With PBEsol on HSE06 geometries, we obtain for the Be–B complex (Be_i–B_Ga) in wurtzite GaN (charge +1, spin 1/2, about Cs symmetry, nucleus: Ga with 4 N at 1.93 to 2.04 Å, 3.25 Å from the atom with the most spin, mean of 2 alike) (remark: this charge is never the stable one) a CQ(⁶⁹Ga) of 18.4 MHz and a Voronoi spin population of the atom of 0.008 electrons.
Calculations on surface-bound SiBr3I on (210)-oriented HfSi (silicon termination, axial lengths b < c < a) with rev-vdW-DF2 (remark: an adsorbate has partly split; a pose with a barely broken bond is lower; some starts fell apart, so it may be short-lived) yield a ΔE_ZPE upon adsorption of -0.03 eV, a net QTAIM charge on the adsorbate of -1.10 e, a work function shift on adsorption at 1 adsorbate per 1.07 nm² of 0.84 eV and a highest harmonic vibrational frequency of the adsorbate of 360 cm-1.
Calculations on the removal of one surface atom as AsCl3(g) on clean (110) surface of GaAs following HCl adsorption to a coverage of 8.9 molecules/nm² (cell area 1.35 nm²) with HSE06//r2SCAN+rVV10 (remark: not checked against measurements; a rebuilt layer, which a real surface needn't reach; an upper bound) yield a lowest-energy removal cost among the sites examined, any ligands taken off the surface of 4.78 eV.
Calculations on a surface Ir atom (bonded to 9 Ir, and to C and Co of the adsorbate; 0.3 Å above the adsorbate-free surface's top heavy atom; one of 2 alike) beside reacted dicobalt hexacarbonyl tert-butylacetylene (split into C10H9Co2O4 (on Ir), 2 × CO (on Ir) and H (on Ir)) on bare Ir(111) surface (surface concentration Γ = 0.63 nm⁻²) with r2SCAN+rVV10 (remark: other products may be lower) yield a shortest Ir–Ir bond of 2.71 Å, a largest bond length d(Ir–Ir) of 2.91 Å, a r(Ir_surf–C_ads) of 1.84 Å and a r(Ir_surf–Co_ads) of 2.85 Å.
Calculations on the reaction N-Zr(NMe2)3* + N2H4 → N-Zr(NMe2)2(NHNH2)* + HNMe2 (co-reactant's ligand exchange; following N-H* + Zr(NMe2)4 → N-Zr(NMe2)3* + HNMe2; the grafted Zr is bonded to one NH and one NH2 of the surface) on β-Si3N4(0001) terminated with 6.0 NH2 and 6.0 NH groups per nm² (simulation cell of area 1.50 nm²) with rev-vdW-DF2//r2SCAN+rVV10 (remark: not checked against measurements) yield a net energy change from isolated reactants to isolated products of -0.14 eV, a net energy change from isolated reactants to isolated products at the most favorable site examined of -0.35 eV, an energy of reaction with all products still adsorbed, relative to the isolated reactants of -0.21 eV and a desorption energy of the gas-phase product of 0.07 eV.
With r2SCAN, we obtain for an O atom (bonded to 2 In and 1 Ga; 2.74 Å from the defect) at an O vacancy (charge +2; the missing O was bonded to 2 In and 1 Zn; nearest metals Zn at 2.4 Å, Zn at 2.6 Å, In at 2.7 Å, In at 3.0 Å and In at 3.1 Å) in a-InGaZnO (In:Ga:Zn = 2:1:3) (remark: not checked against measurements; a learned potential made the glass; without the cell's charged background, about 0.2 eV higher per unit of positive charge; with the core hole its sign may differ) an initial-state ΔBE(O 1s) vs. the O mean in the defect-free film of -0.14 eV and an O 1s binding energy shift without final-state effects, relative to the same atom in the absence of the defect of 0.24 eV.
With ωB97M-V//r2SCAN+rVV10, we obtain for BCl3 on unpassivated amorphous Al2O3 (molecularly adsorbed at 0.90 per nm²) (remark: not checked against measurements; one small patch, and a learned potential made the glass; at best metastable, as a reacted form is lower in r2SCAN+rVV10; a bond of the surface opens) an adsorption energy, defined as E(adsorbate/surface) − E(surface) − E(free adsorbate) of -2.12 eV.
Calculations on the ligand transfer O* + PF5 → O-PF4* + F*, which hands F to a top Mg atom (originally bonded to 5 O) on MgO (100) surface, no adsorbates (cell area 1.41 nm²) with ωB97M-V//r2SCAN+rVV10 (remark: not checked against measurements; a higher saddle may lie on the way; a lower path may exist; includes a rearrangement of the surface; the saddle covers only part of the step; the saddle may be that of another motion) yield an activation energy of the reverse reaction of 0.24 eV.
With HSE06 (partly with r2SCAN force constants) + T-matrix, we obtain for a substitutional Li impurity at the C site in 4H-CSi (polytype 4H, site C(k), defect charge +3, Li off-site after relaxation, similar to interstitial + adjacent vacancy) (remark: not checked against measurements; the defect's scattering is probably a little low; a charged defect's resonance can depend on the cell's size; from a small supercell, whose images affect the defect strongly) a lowest-lying phonon scattering resonance frequency, phase-shift derived, sharp or broad of 3.3 THz.
Calculations on the band of the symmetric C-H stretch of CH3 bonded to Al (one mode per cell) at the reacting site before the step AlMe2* → AlMe* + Me* (earlier: AlMe3 monomer dissociates at its bond to Me) on pristine Ru(0001) (simulation cell of 1.0 nm²) with rev-vdW-DF2 (remark: such values missed their lab check in r2SCAN+rVV10; one Me had left the Al atom beforehand, which the equation doesn't show; other bonds also changed, which the equation doesn't show) yield a harmonic vibrational frequency of 2925 cm-1.
With ωB97M-V//ωB97X-D3(BJ), we obtain for the oxidative addition reaction RhCl3 + HF → RhHCl3F in the gas phase (remark: this method missed its lab check on transition metals' reaction enthalpies; a ground state's spin is unsure; a species has a lower, rearranged form) a heat of reaction ΔH at 298 K of 149.4 kJ/mol, a Gibbs free energy change for the reaction at 100 °C and 1 bar of 195.3 kJ/mol, a Gibbs free energy change for the reaction at 200 °C and 1 bar of 207.3 kJ/mol, a Gibbs free energy change for the reaction at 300 °C and 1 bar of 219.0 kJ/mol and a Gibbs free energy change for the reaction at 400 °C and 1 bar of 230.6 kJ/mol.
With transition-state theory with Eckart tunneling on CCSD(T)//ωB97X-D3(BJ), we obtain for the gas-phase proton-transfer reaction WO(CH3O)Cl3 + CH3OH → WO(CH3O)2Cl2 + HCl (remark: the same calculation in ωB97M-V missed its lab check on rates; overstated, as the saddle lies below the reactants; its basis overbinds saddles with such heavy atoms, so the barrier is probably too low) a log10 of the bimolecular rate constant in cm³/(molecule·s) at 100 °C (high-pressure limit) of -13.4, a log10 of the bimolecular rate constant in cm³/(molecule·s) at 200 °C (high-pressure limit) of -13.6, a log10 of the bimolecular rate constant in cm³/(molecule·s) at 300 °C (high-pressure limit) of -13.8 and a log10 of the bimolecular rate constant in cm³/(molecule·s) at 400 °C (high-pressure limit) of -13.8.
With optB88-vdW//rev-vdW-DF2, we obtain for SiH3SiH2 adsorbed on Ru/Si-terminated CsCl-type RuSi(110) precovered with 2.1 tmm per nm² (0.97 nm² cell, tmm: trimethylenemethane) (remark: the same calculation in rev-vdW-DF2 missed its lab check on clean surfaces; a bond is so stretched that an adsorbate may be little more than its pieces) a formation energy relative to SiH4(g) and H2(g) of -2.27 eV.
Calculations on the reaction SiCl3I* → SiCl2I* + Cl* on Si-terminated Mo5Si3(110) with r2SCAN+rVV10//rev-vdW-DF2 (remark: the same calculation in rev-vdW-DF2 missed its lab check; DFT didn't follow the whole path) yield an energy barrier for the surface reaction from the adsorbed initial state of 0.29 eV and a transition-state energy referenced to the vapour-phase reactant of -0.36 eV.
Calculations on Br solute at the CSL-matched Cu(111)‖Ru(0001) interface (A = 0.72 nm² per solute, coincidence lattice of 13:12 surface meshes, azimuthal rotation 16.1°, Ru strained by -2.7% and -2.7%) with PBEsol (remark: the same calculation in r2SCAN missed its lab check; an idealized interface, with no sites tried inside the Ru; the conductor would break within itself first) yield a change in ideal work of separation per segregant atom, Rice-Wang thermodynamic model, segregant on the Cu fracture surface (negative if embrittling) of -3.41 eV.
With RPBE-D3(0) on r2SCAN+rVV10 geometries, we obtain for an isolated N2 molecule on free-standing monolayer 1H-WS2 with two missing S atoms, one from each face and as near each other as the lattice allows (remark: r2SCAN+rVV10 missed its lab check on the few such cases measured; the top is a crossing of two spin states, not a saddle; the spin crossing may be too high; the gas bonds to the opening on its way, and may stay there; the molecule splits and forms again on the way; the molecule can also react with the sheet; partly strain, at r2SCAN+rVV10's lattice constant) a permeation TS energy (gas-phase reference) of 1.24 eV and a permeation barrier from the physisorbed state of 1.42 eV.
Calculations on F migration by the interstitial mechanism in Pd (Fm-3m) (under 1 bar each of HF and H2, as if the solution stayed dilute and no compound formed) with r2SCAN + harmonic transition-state theory (remark: not checked against measurements; run without spin, though r2SCAN would give the crystal moments) yield a base-10 logarithm of the permeability in atoms per meter per second at 100 °C of -35.2, a base-10 logarithm of the permeability in atoms per meter per second at 400 °C of -11.3 and a base-10 logarithm of the permeability in atoms per meter per second at 800 °C of -0.1.
Calculations on a Ga atom (bonded to 4 O; 3.17 Å from the defect) at an O vacancy holding one H (charge -1; as H on metal; the missing O was bonded to 2 Ga and 1 Zn; nearest metals Zn at 1.8 Å, Ga at 1.8 Å, Ga at 2.4 Å, Ga at 3.0 Å and Ga at 3.2 Å) in amorphous gallium-zinc oxide (2:1 Ga:Zn) with r2SCAN (remark: not checked against measurements; a learned potential made the glass; it may ionize in a larger cell; metals trap two of the electrons; without the cell's charged background, about 0.2 eV higher per unit of positive charge; with the core hole its sign may differ) yield an initial-state ΔBE(Ga 1s) vs. the Ga mean in the defect-free film of 0.36 eV and a Ga 1s binding energy shift without final-state effects, relative to the same atom in the absence of the defect of -0.04 eV.
Calculations on the vapor-phase ligand metathesis of MoF6 with In(CH3)3 giving Mo(CH3)F5 and In(CH3)2F with ωB97X-D3(BJ) yield a reaction entropy ΔSr (298 K, 1 bar) of 4.1 J/(mol K) and a zero-point energy correction to the reaction enthalpy of 6.2 kJ/mol.
Calculations on an O atom (bonded to 2 Si at 1.62 to 1.63 Å with an angle of 139°; 2.9 Å from the defect's centre; 0.7 Å into the amorphous SiO2 from the Si/SiO2 interface at the channel's upper face) at a Si dangling bond (backed by two Si and one O) with added SH (charge 0; at the Si/SiO2 interface at the channel's upper face) in a stack of HfO2/SiO2/(001) Si heterostructure with HSE06 ΔSCF (remark: atoms' shifts narrowly missed their lab check; one small model of the interface) yield an O 1s core-level shift (CLS) referenced to the same atom in the defect-free cell of 0.08 eV.
Calculations on Pr-doped tetragonal (P42/nmc) ZrO2 with Pr on 18.8% of cation sites and compensating vacancies on 4.69% of O sites (stress-free, Zr26Pr6O61 SQS supercell, one configuration) with r2SCAN+rVV10 (remark: this method missed its lab check; the tetragonal cell is distorted, and is tetragonal only on average; nearer to cubic than to tetragonal) yield an energy difference from the monoclinic phase, E − E_monoclinic of -100.8 meV per formula unit.
Calculations on C diffusion along the Mo(110)/Ta-terminated WC-type TaN(0001) coincidence interface (commensurate 15:14 interface supercell, rotated 0.4°, TaN strained 1.4%/-0.7%) with RPBE (remark: the same calculation in r2SCAN missed its lab check; an idealized interface) yield a substitutional carbon energy relative to the most stable carbon state there of 2.88 eV and an interstitial C energy relative to the most stable C site there of 0.00 eV.
Calculations on a Zn atom (bonded to 5 O; 3.57 Å from the defect) at an O vacancy (charge +2; the missing O was bonded to 1 In and 3 Zn; nearest metals Zn at 2.4 Å, In at 2.4 Å, Zn at 2.5 Å, Zn at 2.7 Å and Zn at 2.9 Å) in amorphous indium-zinc oxide (1:3 In:Zn) with r2SCAN (remark: such values missed their lab check; a learned potential made the glass; the sign means little, as η is near 1) yield an electric quadrupole interaction constant C_Q(⁶⁷Zn) of 18.3 MHz and a ηQ of 0.99.
Calculations on a C atom (in C9H17N2Zr; bonded to H, 2 C and Zr; one of 5 alike) of the adsorbed product of the step O-H* + ZrCp(NMe2)3 → O-Zr(C5H5)(NMe2)2* + HNMe2 on a-HfO2 with OH coverage of 6.7 nm⁻² (surface concentration Γ = 0.84 nm⁻²) with r2SCAN ΔSCF on r2SCAN+rVV10 geometries (remark: its lab check passed, but had no case like this; one small patch, and a learned potential made the glass; the product may have lower forms) yield a binding energy Eb of the carbon 1s level with respect to the vacuum level of the surface without adsorbates (calibrated to one measured line) of 288.92 eV.